Relaxed structures from a DFT study of these cases:
- N on O's site with added H near the interface of amorphous Al2O3 on amorphous InGaZn4O7
- N on O's site near the interface of amorphous Al2O3 on amorphous InGaZn4O7

They can include metastable forms and reference structures, such as a clean host or a free molecule. Learned potentials proposed many of the starting structures, and made any amorphous part.

A periodic cell (Al52Ga11HIn11NO154Zn44, charge +4, net moment 2 μB), relaxed in r2SCAN:
274
Lattice="11 0 0 0 11 0 0 0 25.5228" pbc="T T T"
O 2.201 0.267 0.049
Al 3.626 1.314 0.05
O 5.497 3.775 0.145
Zn 3.569 4.282 0.071
Zn 2.456 6.796 0.131
Zn 0.566 1.278 0.17
O 8.604 7.763 0.234
Al 10.699 4.544 0.333
Zn 10.573 7.872 0.445
Zn 5.117 8.657 0.408
Ga 6.667 0.486 0.511
O 7.025 9.718 0.614
In 7.609 5.849 0.679
O 3.214 8.748 0.753
Zn 8.647 2.307 1.375
O 3.006 5.563 1.427
O 6.033 7.222 1.465
O 3.923 1.883 1.715
O 10.445 1.545 1.827
O 7.786 3.974 2.041
O 6.898 1.347 2.124
O 10.85 4.442 2.135
O 0.789 7.62 2.149
In 5.75 3.17 2.213
In 7.736 8.47 2.184
Zn 4.456 6.54 2.34
Zn 1.318 5.74 2.469
Zn 2.319 8.851 2.518
O 8.657 6.597 2.623
Zn 10.643 10.889 2.771
Ga 3.047 0.939 3.032
O 1.664 10.66 3.014
O 9.506 9.364 3.082
Zn 0.346 2.767 3.156
O 4.916 4.87 3.222
Zn 10.435 7.66 3.549
In 8.951 4.785 3.623
O 3.777 7.93 3.59
O 6.946 9.643 3.732
O 4.395 -0.001 3.872
Zn 6.352 0.663 3.879
O 2.154 2.358 3.935
Zn 5.171 9.093 4.339
O 5.509 2.522 4.353
O 1.925 5.442 4.379
In 3.478 3.883 4.509
O 10.231 3.366 4.721
Zn 5.871 5.704 4.678
Ga 8.653 10.039 4.715
O 10.311 0.2 4.826
O 0.953 8.428 4.901
O 9.919 6.354 5.047
Zn 2.579 7.259 4.975
Zn 1.13 10.377 4.973
O 7.595 4.935 5.299
O 6.486 7.361 5.397
O 7.664 0.46 5.484
Zn 4.251 0.551 5.726
In 0.368 4.87 5.712
Zn 9.427 1.615 5.917
Ga 8.216 6.845 5.922
O 4.642 4.744 5.97
O 8.962 8.728 6.016
In 6.454 3.216 6.145
O 2.409 0.145 6.24
O 4.947 9.685 6.29
Zn 1.47 1.72 6.614
In 10.871 8.131 6.644
O 1.776 3.61 6.725
O 3.239 7.572 6.778
Zn 5.257 7.84 6.829
O 5.367 1.438 7.001
Zn 6.559 10.755 6.982
O 8.306 2.639 7.174
O 0.449 6.21 7.398
Zn 3.052 9.532 7.376
O 10.82 1.445 7.567
Zn 4.507 5.222 7.819
O 8.631 6.85 7.779
O 1.045 9.282 7.934
Zn 2.164 6.761 8.11
O 5.831 3.861 8.202
O 5.528 6.768 8.417
Zn 4.537 2.289 8.514
Zn 9.846 2.814 8.552
Ga 1.861 3.765 8.576
O 6.878 9.755 8.597
Zn 0.254 10.905 8.652
Zn 10.04 5.734 8.835
Zn 7.276 2.77 8.853
Zn 7.137 5.855 8.985
In 8.587 8.61 9.04
O 2.979 5.165 9.104
O 2.733 2.258 9.155
O 4.188 9.601 9.24
O 0.221 4.067 9.357
O 8.483 4.561 9.371
Zn 5.728 8.303 9.595
O 9.614 10.301 9.701
O 5.845 1.739 9.945
O 2.346 7.621 9.895
O 10.342 7.233 10.107
Zn 5.587 10.803 10.104
O 8.728 2.194 10.16
H 3.198 7.262 10.178
O 7.41 7.423 10.345
O 1.212 0.159 10.422
In 2.678 9.7 10.646
Ga 8.511 0.469 10.724
Zn 3.288 5.101 11.116
Ga 0.868 7.261 11.083
Ga 8.395 3.854 11.168
In 2.341 1.777 11.257
Zn 0.268 4.403 11.341
O 6.588 4.214 11.444
O 7.063 10.572 11.351
O 3.924 0.172 11.537
Ga 5.532 2.71 11.452
O 4.688 7.578 11.509
Zn 10.742 10.131 11.462
O 3.823 3.365 11.634
Zn 8.781 7.101 11.707
O 9.547 5.161 11.829
N 4.758 6.399 11.888
O 1.168 8.849 11.937
O 1.585 5.783 11.998
O 0.616 2.692 12.096
O 9.549 0.432 12.29
O 9.399 8.753 12.536
O 8.411 2.824 12.888
Zn 6.442 5.551 12.878
Zn 7.967 9.967 12.972
Ga 10.095 2.047 13.105
Al 4.258 0.53 13.236
O 5.657 1.763 13.155
O 2.973 1.661 13.544
O 7.954 6.45 13.661
Zn 10.895 8.618 13.699
Zn 9.566 5.376 13.817
O 2.848 7.502 13.934
Zn 4.216 3.254 13.973
Al 1.814 6.052 14.038
Zn 1.454 2.744 14.134
Ga 7.106 2.582 14.16
O 2.691 4.455 14.212
O 0.096 6.737 14.19
O 6.138 4.211 14.346
O 4.175 10.124 14.268
O 0.063 1.349 14.443
O 10.515 3.841 14.367
O 5.973 8.115 14.42
O 1.128 9.755 14.634
O 7.132 10.46 14.6
Al 2.746 9.099 14.742
Zn 4.467 7.104 14.931
Al 7.488 7.407 15.149
Al 5.656 9.703 15.325
Al 0.259 0.037 15.509
O 7.739 1.832 15.708
O 1.625 5.871 15.925
O 9.092 7.761 15.907
O 9.641 10.385 15.906
Al 8.03 0.109 15.958
O 4.537 3.146 16.037
Al 0.04 6.725 16.046
Al 10.706 3.749 16.108
Al 2.784 4.412 16.138
Al 5.923 4.684 16.124
O 4.269 5.645 16.138
O 1.45 3.152 16.225
O 6.719 6.331 16.306
O 3.248 8.648 16.359
O 5.33 0.093 16.581
O 10.047 5.372 16.607
O 6.54 8.884 16.76
O 0.909 0.445 17.005
O 7.422 4.08 16.976
O 0.401 8.227 16.985
Al 9.774 8.976 16.991
Al 4.821 1.736 17.108
O 9.83 2.788 17.236
Al 1.589 1.904 17.54
Al 7.96 2.411 17.542
Al 8.566 5.276 17.619
O 7.743 0.094 17.731
Al 2.05 8.662 17.679
Al 3.629 6.157 17.786
O 3.275 1.477 17.926
Al 6.47 7.422 17.902
O 3.027 4.526 17.963
Al 6.125 10.227 18.039
O 6.133 2.333 18.173
O 5.157 6.37 18.561
O 7.832 6.546 18.612
O 2.504 7.204 18.553
O 9.468 9.401 18.676
O 2.268 9.977 18.806
O 1.079 2.843 18.935
O 8.771 1.883 19.149
Al 10.199 3.012 19.137
O 9.208 4.521 19.134
O 5.909 8.755 19.081
O 5.134 0.121 19.348
Al 8.971 0.121 19.286
Al 3.366 0.288 19.256
Al 2.49 4.032 19.592
Al 5.784 3.025 19.744
O 1.153 5.26 20.024
O 3.975 3.021 20.138
O 6.527 4.598 20.129
O 0.736 8.358 20.115
Al 10.006 8.451 20.071
O 10.69 0.225 20.248
Al 8.235 5.559 20.215
Al 5.275 5.822 20.252
Al 2.002 6.948 20.306
Al 1.201 10.091 20.394
O 9.392 6.925 20.509
O 3.593 5.519 20.628
Al 5.027 8.581 20.612
O 7.758 10.733 20.555
O 2.464 0.365 20.775
Al 6.128 0.289 20.927
O 10.545 3.016 20.965
O 3.294 8.28 20.96
O 5.967 2.022 21.175
O 5.883 7.127 21.257
Al 0.536 4.398 21.423
O 9.521 9.141 21.646
Al 10.758 1.403 21.672
O 5.288 9.926 21.682
Al 4.34 2.567 21.878
O 2.149 3.766 22.017
O 8.353 5.529 22.068
O 1.813 6.588 22.121
Al 9.026 7.276 22.222
Al 8.42 10.441 22.236
O 0.967 10.011 22.339
O 9.238 1.093 22.504
Al 3.271 5.302 22.511
Al 2.367 0.268 22.565
Al 2.948 8.047 22.731
O 3.988 1.09 22.771
O 4.725 4.059 22.808
O 1.089 1.565 22.928
O 6.84 0.282 22.983
O 10.772 4.811 22.977
O 7.643 7.901 23.071
O 4.191 6.813 23.174
Al 5.971 7.208 23.156
O 10.424 7.476 23.314
O 7.556 3.352 23.41
Al 8.952 4.551 23.366
Al 10.634 9.288 23.388
Al 5.072 10.518 23.412
Al 7.907 1.63 23.536
O 3.257 9.812 23.497
Al 1.639 3.213 23.749
Al 0.785 6.332 23.652
O 8.985 9.932 23.904
Al 6.046 4.185 24.015
O 2.298 5.062 24.1
O 5.762 8.852 24.127
O 1.905 7.848 24.192
O 6.505 5.854 24.279
Al 7.741 8.874 24.596
O 3.014 2.675 24.727
Al 2.128 9.533 25.017
O 5.058 0.376 25.113
O 0.392 3.116 25.088
O 9.084 4.722 25.142
O 0.311 9.537 25.1
O 8.037 1.445 25.266
O 0.392 6.11 25.452

A periodic cell (Al52Ga11HIn11NO154Zn44, charge +4, net moment 2 μB), relaxed in r2SCAN:
274
Lattice="11 0 0 0 11 0 0 0 25.5228" pbc="T T T"
O 2.206 0.273 0.005
Al 3.64 1.316 0.012
Zn 3.543 4.294 0.039
O 5.476 3.761 0.135
Zn 0.579 1.282 0.193
O 8.613 7.754 0.246
Al 10.706 4.527 0.331
Zn 2.367 6.87 0.261
Zn 10.571 7.857 0.445
Zn 5.124 8.646 0.429
Ga 6.67 0.472 0.514
O 7.034 9.705 0.623
In 7.619 5.838 0.693
O 3.219 8.772 0.778
Zn 8.651 2.291 1.378
O 3.004 5.548 1.421
O 6.048 7.214 1.482
O 3.95 1.861 1.675
O 10.449 1.53 1.836
O 7.79 3.969 2.029
O 6.912 1.339 2.119
O 10.859 4.426 2.131
O 0.839 7.591 2.129
In 5.749 3.157 2.2
In 7.756 8.461 2.206
Zn 4.459 6.524 2.34
Zn 1.337 5.694 2.51
O 8.694 6.587 2.625
Zn 2.334 8.862 2.568
Zn 10.647 10.885 2.805
Ga 3.066 0.94 3.001
O 1.672 10.67 3.023
O 9.527 9.341 3.123
Zn 0.366 2.749 3.168
O 4.924 4.856 3.209
Zn 10.486 7.653 3.541
In 8.986 4.765 3.602
O 3.796 7.915 3.598
O 6.975 9.643 3.746
O 2.192 2.382 3.85
O 4.408 10.998 3.85
Zn 6.385 0.662 3.884
O 5.543 2.513 4.335
Zn 5.186 9.1 4.315
O 1.946 5.442 4.397
In 3.489 3.869 4.52
Zn 5.903 5.695 4.643
O 10.247 3.371 4.715
O 10.324 0.19 4.846
Ga 8.678 10.023 4.767
O 0.997 8.45 4.881
Zn 2.613 7.249 5.015
Zn 1.151 10.418 5.01
O 9.97 6.376 5.064
O 7.632 4.923 5.271
O 6.536 7.347 5.364
O 7.688 0.465 5.486
Zn 4.259 0.554 5.7
In 0.399 4.847 5.738
Zn 9.478 1.615 5.944
O 4.689 4.734 5.94
Ga 8.245 6.794 5.907
In 6.484 3.217 6.131
O 8.987 8.741 6.125
O 2.445 0.122 6.286
O 4.99 9.692 6.257
In 10.933 8.063 6.62
O 1.784 3.567 6.701
O 3.271 7.556 6.807
Zn 5.291 7.846 6.785
O 5.359 1.469 6.973
Zn 1.606 1.651 6.985
Zn 6.559 10.802 6.973
O 8.323 2.631 7.179
O 0.541 6.187 7.431
Zn 3.115 9.522 7.379
O 10.806 1.393 7.625
Zn 4.524 5.269 7.766
O 8.654 6.756 7.75
O 1.089 9.195 7.957
O 5.864 3.892 8.191
Zn 2.218 6.933 8.302
O 5.596 6.781 8.359
Zn 4.526 2.352 8.472
Ga 1.86 3.853 8.538
Zn 9.852 2.788 8.597
O 6.871 9.847 8.606
Zn 0.241 10.805 8.641
Zn 7.27 2.747 8.847
Zn 10.085 5.717 8.841
In 8.521 8.596 8.844
O 2.66 2.216 8.975
O 3.031 5.159 9.02
Zn 7.156 5.803 8.959
O 4.201 9.588 9.202
O 0.237 4.055 9.386
O 8.512 4.516 9.391
Zn 5.685 8.276 9.592
O 9.574 10.218 9.657
O 5.78 1.76 9.926
O 10.367 7.191 10.129
O 2.487 7.464 10.133
Zn 5.53 10.82 10.089
O 8.689 2.131 10.171
O 7.423 7.436 10.254
O 1.229 0.071 10.376
Ga 8.438 0.375 10.641
In 2.679 9.543 10.62
Zn 3.278 5.389 10.999
In 2.303 1.766 11.125
Ga 0.924 7.239 11.081
Ga 8.387 3.816 11.178
Ga 5.411 2.789 11.387
Zn 0.24 4.413 11.386
Zn 10.716 10.038 11.368
O 6.986 10.573 11.381
O 3.86 0.15 11.486
O 3.709 3.47 11.452
O 6.586 4.191 11.452
Zn 8.834 7.116 11.561
O 4.924 7.689 11.712
O 9.489 5.162 11.854
N 4.849 6.468 11.925
O 0.553 2.632 12.018
O 1.11 8.833 11.988
O 1.525 5.751 12.099
O 9.508 0.329 12.223
O 9.332 8.708 12.553
O 8.452 2.807 12.921
Zn 6.47 5.501 12.879
Ga 10.081 1.909 12.97
Zn 7.976 9.996 12.966
O 5.593 1.814 13.118
Al 4.191 0.585 13.157
H 5.635 8.198 13.446
O 2.915 1.722 13.47
O 7.886 6.487 13.708
Zn 10.866 8.66 13.675
Zn 9.574 5.493 13.812
O 2.82 7.531 13.948
Zn 1.395 2.845 14.046
Zn 4.198 3.26 13.972
Al 1.788 6.039 14.01
Ga 7.09 2.572 14.134
O 2.735 4.479 14.246
O 4.138 10.181 14.216
O 0.099 6.831 14.269
O 10.711 4.085 14.364
O 6.137 4.196 14.356
O 5.803 8.121 14.4
O 10.951 1.482 14.472
O 1.083 9.869 14.579
O 7.089 10.398 14.629
Al 2.67 9.171 14.651
Al 7.449 7.425 15.17
Zn 4.206 7.199 15.278
Al 5.532 9.831 15.369
Al 0.23 0.133 15.487
O 7.692 1.818 15.718
O 1.68 5.876 15.947
O 9.64 10.437 15.897
Al 8.006 0.096 15.964
O 8.938 7.869 15.981
O 4.524 3.165 16.05
Al 10.764 3.837 16.089
Al 5.907 4.702 16.114
Al 0.147 6.736 16.084
O 1.464 3.159 16.238
Al 2.803 4.39 16.166
O 4.245 5.615 16.268
O 6.589 6.387 16.271
O 3.21 8.742 16.289
O 5.286 0.153 16.596
O 10.091 5.458 16.657
O 6.254 8.839 16.715
O 7.437 4.156 16.94
O 0.906 0.479 16.989
O 0.405 8.269 16.963
Al 9.774 9.022 16.983
Al 4.813 1.786 17.14
O 9.821 2.9 17.189
Al 7.981 2.503 17.479
Al 1.594 1.925 17.551
Al 8.622 5.287 17.645
Al 2.054 8.681 17.666
O 7.705 10.926 17.715
Al 3.619 6.043 17.941
Al 6.426 7.399 17.903
O 3.274 1.493 17.954
O 2.995 4.439 18.037
Al 6.069 10.197 18.039
O 6.167 2.365 18.164
O 2.509 7.211 18.531
O 5.159 6.351 18.634
O 7.816 6.537 18.591
O 9.514 9.399 18.682
O 2.271 9.984 18.799
O 8.79 1.833 19.026
O 1.054 2.811 18.969
Al 10.195 2.997 19.121
O 5.944 8.739 19.103
O 9.186 4.499 19.157
Al 8.96 0.085 19.26
Al 3.363 0.294 19.268
O 5.132 0.115 19.351
Al 2.477 3.985 19.699
Al 5.812 3.006 19.756
O 1.129 5.279 20.016
O 0.742 8.36 20.115
Al 10.011 8.44 20.076
O 4.007 2.981 20.169
O 6.542 4.576 20.159
Al 8.219 5.555 20.226
O 10.688 0.224 20.253
Al 5.289 5.79 20.313
Al 1.985 6.958 20.306
Al 1.192 10.097 20.4
O 9.383 6.916 20.503
O 3.591 5.492 20.617
Al 5.048 8.549 20.622
O 7.778 10.728 20.557
O 2.467 0.35 20.783
Al 6.145 0.258 20.931
O 10.493 3.015 20.958
O 3.313 8.253 20.955
O 6.015 1.995 21.18
O 5.91 7.106 21.28
Al 0.479 4.412 21.401
O 9.527 9.124 21.649
Al 10.752 1.406 21.665
O 5.304 9.898 21.683
Al 4.399 2.53 21.894
O 2.114 3.77 21.933
O 8.355 5.527 22.075
O 1.82 6.594 22.117
Al 9.034 7.269 22.23
Al 8.438 10.433 22.242
O 0.971 10.003 22.347
O 9.242 1.087 22.51
Al 3.259 5.286 22.499
Al 2.371 0.256 22.571
Al 2.965 8.023 22.739
O 4.008 1.062 22.768
O 4.729 4.045 22.797
O 1.097 1.568 22.899
O 6.853 0.257 22.983
O 10.762 4.801 22.976
O 7.654 7.889 23.089
O 4.204 6.779 23.16
Al 5.983 7.192 23.177
O 10.443 7.462 23.313
O 7.551 3.342 23.412
Al 8.945 4.544 23.373
Al 10.648 9.273 23.399
Al 5.084 10.488 23.415
Al 7.907 1.619 23.538
O 3.267 9.789 23.49
Al 1.629 3.206 23.715
Al 0.809 6.315 23.66
O 9.001 9.919 23.91
Al 6.043 4.177 24.022
O 2.271 5.02 24.054
O 5.763 8.829 24.14
O 1.935 7.82 24.212
O 6.516 5.84 24.29
Al 7.753 8.866 24.609
O 3.02 2.672 24.684
Al 2.142 9.527 25.016
O 5.069 0.358 25.1
O 0.397 3.103 25.077
O 9.089 4.712 25.145
O 0.327 9.509 25.107
O 8.039 1.432 25.264
O 0.394 6.095 25.45

A periodic cell (Al52Ga11HIn11NO154Zn44, charge +3, net moment 1 μB), relaxed in r2SCAN:
274
Lattice="11 0 0 0 11 0 0 0 25.5228" pbc="T T T"
O 2.199 0.278 0.01
Al 3.635 1.318 0.03
Zn 3.542 4.316 0.042
O 5.475 3.779 0.143
Zn 0.579 1.296 0.199
O 8.608 7.766 0.233
Al 10.703 4.54 0.332
Zn 2.344 6.888 0.278
Zn 10.565 7.869 0.449
Zn 5.122 8.653 0.421
Ga 6.666 0.488 0.51
O 7.031 9.719 0.614
In 7.615 5.849 0.689
O 3.219 8.785 0.782
Zn 8.649 2.293 1.394
O 3.005 5.568 1.427
O 6.046 7.226 1.477
O 3.964 1.845 1.692
O 10.454 1.54 1.844
O 7.792 3.982 2.032
O 6.906 1.354 2.114
O 10.864 4.441 2.129
O 0.855 7.603 2.128
In 5.744 3.184 2.214
In 7.763 8.478 2.192
Zn 4.456 6.551 2.352
Zn 1.344 5.703 2.528
O 8.697 6.603 2.608
Zn 2.359 8.871 2.588
Zn 10.684 10.898 2.822
Ga 3.088 0.943 3.037
O 9.543 9.357 3.101
O 1.696 10.672 3.054
Zn 0.37 2.766 3.172
O 4.906 4.885 3.226
Zn 10.503 7.676 3.549
In 8.981 4.793 3.605
O 3.818 7.94 3.633
O 6.991 9.644 3.741
O 2.195 2.396 3.845
Zn 6.369 0.683 3.877
O 4.422 10.995 3.898
O 5.541 2.552 4.321
O 1.944 5.46 4.413
Zn 5.246 9.075 4.411
In 3.481 3.875 4.551
O 10.238 3.392 4.706
Zn 5.852 5.747 4.669
Ga 8.684 10.048 4.74
O 10.349 0.189 4.849
O 0.985 8.444 4.894
Zn 2.618 7.269 5.041
O 9.952 6.395 5.065
Zn 1.165 10.409 5.055
O 7.608 4.982 5.255
O 7.719 0.53 5.407
O 6.474 7.385 5.426
In 0.389 4.856 5.75
Zn 4.265 0.532 5.75
Zn 9.497 1.634 5.936
Ga 8.212 6.826 5.904
O 4.678 4.754 5.965
In 6.485 3.271 6.125
O 8.952 8.76 6.1
O 2.46 0.104 6.332
O 5.119 9.752 6.348
In 10.888 8.063 6.63
O 1.779 3.566 6.689
O 3.291 7.584 6.825
O 5.342 1.559 6.945
Zn 5.295 7.917 6.928
Zn 6.646 10.992 6.975
Zn 1.626 1.639 7.068
O 8.311 2.644 7.15
O 0.512 6.189 7.435
Zn 3.109 9.521 7.461
O 10.798 1.363 7.627
Zn 4.514 5.29 7.794
O 8.606 6.798 7.753
O 1.097 9.17 7.917
O 5.895 3.94 8.205
Zn 2.185 6.95 8.302
O 5.572 6.798 8.448
Zn 4.529 2.4 8.485
Ga 1.857 3.876 8.532
Zn 9.847 2.762 8.61
Zn 0.249 10.762 8.648
O 7.205 10.412 8.7
Zn 7.259 2.719 8.84
In 8.357 8.642 8.813
O 2.651 2.216 8.925
Zn 10.066 5.72 8.877
O 3.02 5.174 9.033
Zn 7.149 5.773 8.971
O 4.28 9.495 9.24
O 0.232 4.035 9.367
O 8.52 4.497 9.387
O 9.649 10.069 9.643
O 5.748 1.739 9.904
Zn 5.452 7.962 10.003
Zn 5.55 10.769 10.047
O 8.663 2.069 10.127
O 2.475 7.494 10.113
O 10.39 7.131 10.182
O 1.277 0.022 10.35
O 7.411 7.444 10.261
Ga 8.348 0.249 10.409
In 2.736 9.508 10.703
Zn 3.388 5.41 11.042
In 2.31 1.735 11.093
Ga 0.951 7.205 11.107
Ga 8.38 3.765 11.182
Zn 10.704 9.962 11.344
Ga 5.411 2.745 11.388
O 3.697 3.403 11.419
Zn 0.259 4.387 11.375
O 6.96 10.515 11.366
O 3.855 0.15 11.501
O 6.59 4.136 11.464
Zn 8.839 7.082 11.571
O 9.502 5.101 11.837
O 4.904 7.747 11.888
O 0.555 2.585 11.981
N 4.816 6.392 12.009
O 1.112 8.809 12.013
O 9.465 0.266 12.08
O 1.531 5.714 12.105
O 9.307 8.662 12.599
Ga 10.077 1.786 12.86
O 8.488 2.759 12.917
Zn 6.348 5.524 12.881
Zn 7.972 10.008 12.923
O 5.598 1.782 13.124
Al 4.183 0.569 13.176
H 5.638 8.135 13.353
O 2.921 1.708 13.52
O 7.905 6.392 13.681
Zn 10.86 8.64 13.683
Zn 9.584 5.43 13.787
Zn 1.371 2.816 14.018
Zn 4.208 3.243 13.957
Al 1.78 6 14.002
O 2.795 7.504 13.959
Ga 7.113 2.549 14.114
O 2.748 4.46 14.243
O 4.126 10.153 14.22
O 0.106 6.814 14.28
O 5.855 8.118 14.334
O 10.92 1.441 14.405
O 10.799 4.117 14.384
O 6.157 4.153 14.362
O 1.08 9.847 14.596
O 7.098 10.415 14.614
Al 2.664 9.138 14.669
Zn 4.278 7.162 15.15
Al 7.47 7.375 15.091
Al 5.548 9.816 15.329
Al 0.224 0.13 15.467
O 7.707 1.818 15.726
O 9.639 10.442 15.907
Al 8.003 0.093 15.959
O 1.694 5.847 15.973
O 8.897 7.887 15.965
O 4.512 3.168 16.059
Al 10.807 3.87 16.104
Al 2.837 4.361 16.143
Al 5.919 4.698 16.093
Al 0.175 6.725 16.081
O 1.483 3.144 16.235
O 4.263 5.622 16.22
O 6.609 6.384 16.245
O 3.195 8.703 16.3
O 5.287 0.158 16.568
O 10.096 5.476 16.672
O 6.185 8.837 16.712
O 7.436 4.159 16.947
O 0.898 0.485 16.97
O 0.388 8.258 16.967
Al 9.757 9.012 16.968
Al 4.815 1.779 17.125
O 9.839 2.928 17.185
Al 1.597 1.92 17.539
Al 7.991 2.511 17.46
Al 8.619 5.295 17.639
Al 2.039 8.681 17.658
O 7.693 10.9 17.711
Al 3.596 6.088 17.857
Al 6.418 7.404 17.868
O 3.275 1.489 17.95
O 3.018 4.466 18.018
Al 6.046 10.185 18.01
O 6.167 2.356 18.159
O 2.489 7.216 18.536
O 5.127 6.379 18.601
O 7.797 6.536 18.585
O 9.517 9.396 18.675
O 2.247 9.986 18.796
O 8.803 1.825 18.996
O 1.064 2.821 18.956
Al 10.198 3.004 19.105
O 5.967 8.742 19.105
Al 8.946 0.077 19.235
O 9.177 4.501 19.159
O 5.116 0.103 19.335
Al 3.35 0.289 19.257
Al 5.797 3.016 19.738
Al 2.482 4.004 19.658
O 1.133 5.274 20.02
O 6.52 4.588 20.143
O 0.739 8.357 20.133
Al 10.01 8.443 20.07
O 3.995 2.995 20.16
Al 8.203 5.563 20.215
O 10.686 0.221 20.253
Al 5.269 5.81 20.273
Al 1.994 6.956 20.305
Al 1.186 10.096 20.398
O 9.37 6.924 20.494
O 3.585 5.499 20.626
Al 5.055 8.558 20.612
O 7.777 10.745 20.552
O 2.465 0.348 20.781
Al 6.135 0.264 20.897
O 10.501 3.011 20.947
O 3.319 8.261 20.955
O 6 1.998 21.162
O 5.903 7.106 21.269
Al 0.49 4.4 21.401
O 9.519 9.13 21.643
Al 10.753 1.405 21.659
O 5.309 9.911 21.677
Al 4.386 2.541 21.882
O 2.119 3.769 21.959
O 8.348 5.531 22.068
O 1.823 6.6 22.12
Al 9.03 7.274 22.22
Al 8.434 10.446 22.234
O 0.967 10.009 22.35
O 9.243 1.096 22.51
Al 3.26 5.289 22.501
Al 2.368 0.261 22.569
Al 2.968 8.028 22.738
O 4.001 1.074 22.766
O 4.726 4.043 22.805
O 1.094 1.571 22.903
O 6.854 0.268 22.992
O 10.76 4.806 22.969
O 7.65 7.893 23.081
O 4.205 6.783 23.163
Al 5.981 7.193 23.166
O 10.44 7.466 23.303
O 7.55 3.347 23.413
Al 8.943 4.553 23.368
Al 10.643 9.277 23.394
Al 5.086 10.504 23.407
Al 7.911 1.625 23.542
O 3.267 9.798 23.489
Al 1.633 3.21 23.724
Al 0.809 6.322 23.656
O 8.998 9.926 23.903
Al 6.04 4.181 24.024
O 2.271 5.031 24.064
O 5.762 8.837 24.132
O 1.937 7.829 24.212
O 6.516 5.844 24.284
Al 7.745 8.877 24.597
O 3.013 2.679 24.712
Al 2.139 9.534 25.016
O 5.065 0.37 25.096
O 0.391 3.114 25.078
O 9.087 4.725 25.14
O 0.322 9.512 25.103
O 8.045 1.443 25.269
O 0.385 6.109 25.445
